Computed values

Q: What does HSE06 (partly with r2SCAN force constants) + T-matrix and Boltzmann transport give for the point defect $\mathrm{Be_{Al}}$ in corundum (aluminium oxide) (1E20 defects/cm3 of charge +3, Be relaxes away from the ideal site, no phonon scattering by carriers, direction-averaged) (remark: the same calculation in r2SCAN missed its lab check on dopants that give free carriers; the defect's scattering is probably a little low)?
A: The reduction in lattice thermal conductivity at 300 K is 25 % and the excess thermal resistivity at 300 K is 9.1 m K/kW.

Task: estimate the r2SCAN + T-matrix and Boltzmann transport result for As on Si's site in 4H-SiC (space group P63mc) (4H polytype, quasi-cubic (k) Si site, charge +1, no free-carrier scattering, 1e20 defects/cm³, averaged over directions) (remark: this method missed its lab check on dopants that give free carriers; the defect's scattering is probably a little low).
Answer: reduction in lattice thermal conductivity at 300 K 47 % and excess thermal resistivity at 300 K 2.0 m K/kW

Task: estimate the r2SCAN + T-matrix and Boltzmann transport result for Pt on In's site in zinc-blende InP (space group F-43m) (charge -1, no free-carrier scattering, 1e20 defects/cm³) (remark: this method missed its lab check on dopants that give free carriers; the defect's scattering is probably a little low; rough, as its electronic state depends on the k-points).
Answer: reduction in lattice thermal conductivity at 300 K 70 % and excess thermal resistivity at 300 K 36 m K/kW

Q: What does PBEsol (partly with r2SCAN force constants) + T-matrix and Boltzmann transport give for the point defect $\mathrm{N_{i}}$ in carbon (space group No. 227) (neutral charge state, 1 unpaired electron, defect concentration 1 × 10²⁰ cm⁻³) (remark: the same calculation in r2SCAN missed its lab check; leaves out scattering by the defect's spin or reorientation; from a small supercell, whose images affect the defect strongly)?
A: The reduction in lattice thermal conductivity at 300 K is 64 % and the excess thermal resistivity at 300 K is 0.76 m K/kW.

Q: What does r2SCAN + T-matrix and Boltzmann transport give for the point defect $\mathrm{As_{N}}$ in wurtzite aluminium nitride (space group No. 186) (q = +2, S = 2/2, n$_{def}$ = 1×10²⁰ cm⁻³, without phonon–carrier scattering, orientational average) (remark: this method missed its lab check on dopants that give free carriers; the defect's scattering is probably a little low; leaves out scattering by the defect's spin or reorientation; rough, as its electronic state depends on the k-points)?
A: The reduction in lattice thermal conductivity at 300 K is 75 % and the excess thermal resistivity at 300 K is 8.9 m K/kW.

Task: estimate the PBEsol (partly with r2SCAN force constants) + T-matrix and Boltzmann transport result for the point defect $\mathrm{P_{Ga}}$ in cubic gallium monoarsenide (q = +1, 1 unpaired spin, defect density 1e20 cm⁻³, without phonon-carrier scattering) (remark: the same calculation in r2SCAN missed its lab check on dopants that give free carriers; the defect's scattering is probably a little low; leaves out scattering by the defect's spin or reorientation; from a small supercell, whose images affect the defect strongly).
Answer: reduction in lattice thermal conductivity at 300 K 48 % and excess thermal resistivity at 300 K 25 m K/kW

Task: estimate the HSE06 (partly with r2SCAN force constants) + T-matrix and Boltzmann transport result for the point defect $\mathrm{O_{i}}$ in α-gallium mononitride (uncharged defects at 1E20/cm3, mean over crystal directions) (remark: the same calculation in r2SCAN missed its lab check).
Answer: reduction in lattice thermal conductivity at 300 K 61 % and excess thermal resistivity at 300 K 6.5 m K/kW

Q: What does HSE06 (partly with r2SCAN force constants) + T-matrix and Boltzmann transport give for Li on Ga's site in β-Ga2O3 (space group C2/m) (tetrahedral Ga site, charge -2, no free-carrier scattering, 1e20 defects/cm³, averaged over directions) (remark: the same calculation in r2SCAN missed its lab check on dopants that give free carriers; the defect's scattering is probably a little low; the change in the bonds probably reaches beyond the atoms calculated; probably a little high, from the phonon mesh)?
A: The reduction in lattice thermal conductivity at 300 K is 11 % and the excess thermal resistivity at 300 K is 7.8 m K/kW.

Q: What does PBEsol (partly with r2SCAN force constants) + T-matrix and Boltzmann transport give for the point defect $\mathrm{Si_{Al}}$ in zinc-blende aluminium arsenide (space group No. 216) (net charge +1 per defect, number density 1 x 10^20/cm^3, scattering by free charge carriers excluded) (remark: the same calculation in r2SCAN missed its lab check on dopants that give free carriers; the defect's scattering is probably a little low)?
A: The reduction in lattice thermal conductivity at 300 K is 19 % and the excess thermal resistivity at 300 K is 3.3 m K/kW.

Q: What does r2SCAN + T-matrix and Boltzmann transport give for Zr on Si's site in β-Si3N4 (space group P63/m) (neutral, 1e20 defects/cm³, averaged over directions) (remark: this method missed its lab check; may not be converged in the phonon mesh; this method makes the pure crystal's conductivity far too high; a defect's relative effect may be much too large)?
A: The reduction in lattice thermal conductivity at 300 K is 67 %.

Q: What does r2SCAN + T-matrix and Boltzmann transport give for the point defect $\mathrm{La_{Mg}}$ in magnesium monoxide (space group No. 225) (net charge +1 per defect, number density 1 x 10^20/cm^3, scattering by free charge carriers excluded) (remark: this method missed its lab check on dopants that give free carriers; the defect's scattering is probably a little low)?
A: The reduction in lattice thermal conductivity at 300 K is 37 % and the excess thermal resistivity at 300 K is 11 m K/kW.

Task: estimate the PBEsol (partly with r2SCAN force constants) + T-matrix and Boltzmann transport result for the point defect $\mathrm{Ge_{In}}$ in IGZO (space group No. 160) (ordered structure, charge state +1, phonon-carrier scattering neglected, defect concentration 1×10²⁰ cm⁻³, directionally averaged) (remark: the same calculation in r2SCAN missed its lab check on dopants that give free carriers; the defect's scattering is probably a little low; the real, disordered material conducts heat much less well; probably a little high, from the phonon mesh).
Answer: reduction in lattice thermal conductivity at 300 K 7.5 % and excess thermal resistivity at 300 K 3.5 m K/kW